DFT results

Calculations on Ag3AsSe3 (space group R3c) with r²SCAN yield an average atomic basin volume of silver from Bader analysis of 21.9 Å^3, an average atomic basin volume of arsenic from Bader analysis of 22.8 Å^3 and an average atomic basin volume of selenium from Bader analysis of 26.4 Å^3.

Calculations on the potassium uranium plutonium sulfide K4U3PuS8 (space group R-3m, rhombohedral) with r²SCAN+rVV10 yield an average atomic basin volume of potassium from Bader analysis of 20.8 Å^3, an average atomic basin volume of uranium from Bader analysis of 21.3 Å^3, an average atomic basin volume of plutonium from Bader analysis of 21.2 Å^3 and an average atomic basin volume of sulfur from Bader analysis of 32.2 Å^3.

Calculations on RePbO4F (space group C2/m, monoclinic) with r²SCAN+rVV10 yield an average atomic basin volume of lead from Bader analysis of 21.4 Å^3, an average atomic basin volume of rhenium from Bader analysis of 12.1 Å^3, an average atomic basin volume of oxygen from Bader analysis of 18.5 Å^3 and an average atomic basin volume of fluorine from Bader analysis of 17.6 Å^3.

With r²SCAN+rVV10, we obtain for C19H11NO2 (space group Pc, monoclinic) an average atomic basin volume of carbon from Bader analysis of 10.2 Å^3, an average atomic basin volume of hydrogen from Bader analysis of 6.5 Å^3, an average atomic basin volume of oxygen from Bader analysis of 14.7 Å^3 and an average atomic basin volume of nitrogen from Bader analysis of 22.1 Å^3.

Calculations on LuFe4Cm3O12 (space group Pm, monoclinic) with r²SCAN+U yield an average atomic basin volume of lutetium from Bader analysis of 11.9 Å^3, an average atomic basin volume of iron from Bader analysis of 7.4 Å^3, a ⟨V_Bader⟩(Cm) of 16.1 Å^3 and an average atomic basin volume of oxygen from Bader analysis of 11.9 Å^3.

Calculations on the Hf-Fe-Co compound Hf6Fe5Co (space group Immm, orthorhombic) with r²SCAN yield an average atomic basin volume of hafnium from Bader analysis of 13.9 Å^3, an average atomic basin volume of iron from Bader analysis of 17.1 Å^3 and an average atomic basin volume of cobalt from Bader analysis of 17.0 Å^3.

With r²SCAN, we obtain for the scandium gallium silicide Sc2GaSi2 (space group P4/mbm, tetragonal) an average atomic basin volume of scandium from Bader analysis of 11.5 Å^3, an average atomic basin volume of gallium from Bader analysis of 20.1 Å^3 and an average atomic basin volume of silicon from Bader analysis of 21.8 Å^3.

Calculations on the calcium iridium arsenide CaIrAs (space group I41md, tetragonal) with r²SCAN yield an average atomic basin volume of calcium from Bader analysis of 13.4 Å^3, an average atomic basin volume of iridium from Bader analysis of 27.1 Å^3 and an average atomic basin volume of arsenic from Bader analysis of 22.4 Å^3.

With r²SCAN, we obtain for the Ir-Pd-Al compound IrPd2Al3 (space group P4/mmm, tetragonal) an average atomic basin volume of iridium from Bader analysis of 24.2 Å^3, an average atomic basin volume of palladium from Bader analysis of 21.3 Å^3 and an average atomic basin volume of aluminum from Bader analysis of 5.6 Å^3.

With r²SCAN+U, we obtain for Fe4O2(O3)(AsO4)3(O2)2 (space group Cmm2) an average atomic basin volume of iron from Bader analysis of 9.5 Å^3, an average atomic basin volume of arsenic from Bader analysis of 7.7 Å^3 and an average atomic basin volume of oxygen from Bader analysis of 16.7 Å^3.

Calculations on TaSbO4 (space group Pnna, orthorhombic) with r²SCAN yield an average atomic basin volume of tantalum from Bader analysis of 9.1 Å^3, an average atomic basin volume of antimony from Bader analysis of 18.8 Å^3 and an average atomic basin volume of oxygen from Bader analysis of 13.6 Å^3.

Calculations on Y2Ir4InSi3 (space group P-4m2) with r²SCAN yield an average atomic basin volume of yttrium from Bader analysis of 14.6 Å^3, an average atomic basin volume of iridium from Bader analysis of 23.9 Å^3, an average atomic basin volume of indium from Bader analysis of 15.9 Å^3 and an average atomic basin volume of silicon from Bader analysis of 11.6 Å^3.

Calculations on the Sc-Bi compound Sc5Bi3 (space group P63/mcm, hexagonal) with r²SCAN yield an average atomic basin volume of scandium from Bader analysis of 15.1 Å^3 and an average atomic basin volume of bismuth from Bader analysis of 39.8 Å^3.

With r²SCAN, we obtain for Ca8Fe3N8 (space group C2/m) an average atomic basin volume of calcium from Bader analysis of 13.2 Å^3, an average atomic basin volume of iron from Bader analysis of 18.3 Å^3 and an average atomic basin volume of nitrogen from Bader analysis of 17.5 Å^3.

With r²SCAN+rVV10, we obtain for C7H14F3O3STe2 (space group P-1, triclinic) an average atomic basin volume of carbon from Bader analysis of 8.6 Å^3, an average atomic basin volume of hydrogen from Bader analysis of 6.5 Å^3, an average atomic basin volume of oxygen from Bader analysis of 17.6 Å^3, an average atomic basin volume of tellurium from Bader analysis of 32.9 Å^3, an average atomic basin volume of sulfur from Bader analysis of 4.8 Å^3 and an average atomic basin volume of fluorine from Bader analysis of 15.2 Å^3.

With r²SCAN, we obtain for Ca3NiCu8 (space group R-3m) an average atomic basin volume of calcium from Bader analysis of 13.2 Å^3, an average atomic basin volume of nickel from Bader analysis of 17.9 Å^3 and an average atomic basin volume of copper from Bader analysis of 16.1 Å^3.

With r²SCAN, we obtain for the Cu-Zn compound CuZn4 (space group Cm, monoclinic) an average atomic basin volume of copper from Bader analysis of 14.1 Å^3 and an average atomic basin volume of zinc from Bader analysis of 14.4 Å^3.

Calculations on ScP2S6 (space group R3, rhombohedral) with r²SCAN+rVV10 yield an average atomic basin volume of scandium from Bader analysis of 10.3 Å^3, an average atomic basin volume of phosphorus from Bader analysis of 10.8 Å^3 and an average atomic basin volume of sulfur from Bader analysis of 28.6 Å^3.

Calculations on the Tb-Os-Ga compound TbOsGa3 (space group Pm-3m, cubic) with r²SCAN yield an average atomic basin volume of terbium from Bader analysis of 16.0 Å^3, an average atomic basin volume of osmium from Bader analysis of 22.1 Å^3 and an average atomic basin volume of gallium from Bader analysis of 16.4 Å^3.

With r²SCAN, we obtain for the Ca-Mg-Zn compound Ca6Mg3Zn (space group P21/m, monoclinic) an average atomic basin volume of calcium from Bader analysis of 19.7 Å^3, an average atomic basin volume of magnesium from Bader analysis of 51.0 Å^3 and an average atomic basin volume of zinc from Bader analysis of 50.4 Å^3.

Calculations on TiSrSi2O7 (space group C2, monoclinic) with r²SCAN yield an average atomic basin volume of strontium from Bader analysis of 15.7 Å^3, an average atomic basin volume of titanium from Bader analysis of 7.1 Å^3, an average atomic basin volume of silicon from Bader analysis of 2.8 Å^3 and an average atomic basin volume of oxygen from Bader analysis of 14.6 Å^3.

With r²SCAN, we obtain for BiNaGeO4 (space group Pnma, orthorhombic) an average atomic basin volume of sodium from Bader analysis of 8.3 Å^3, an average atomic basin volume of bismuth from Bader analysis of 19.2 Å^3, an average atomic basin volume of germanium from Bader analysis of 8.4 Å^3 and an average atomic basin volume of oxygen from Bader analysis of 16.6 Å^3.

With r²SCAN+rVV10, we obtain for the potassium bismuth titanium sulfide K3Bi3TiS8 (space group R-3m, rhombohedral) an average atomic basin volume of potassium from Bader analysis of 21.3 Å^3, an average atomic basin volume of bismuth from Bader analysis of 21.9 Å^3, an average atomic basin volume of titanium from Bader analysis of 9.3 Å^3 and an average atomic basin volume of sulfur from Bader analysis of 31.3 Å^3.

Calculations on the Y-Co-Ag compound Y3CoAg2 (space group Cmmm, orthorhombic) with r²SCAN yield an average atomic basin volume of yttrium from Bader analysis of 16.8 Å^3, an average atomic basin volume of cobalt from Bader analysis of 25.7 Å^3 and an average atomic basin volume of silver from Bader analysis of 29.3 Å^3.